{"formula": "Ga3Al4BN8", "sg": "Cm", "xc": "hybrid DFT (HSE06)", "theoretical max. energy gap near EF [eV]": 4.279, "theoretical gap between the highest occupied and lowest unoccupied levels [eV]": 4.279}
{"formula": "cubic Rb2TiBr6", "sg": "Fm-3m", "xc": "DD-RSH-CAM", "theoretical max. energy gap near EF [eV]": 4.178, "theoretical gap between the highest occupied and lowest unoccupied levels [eV]": 4.178}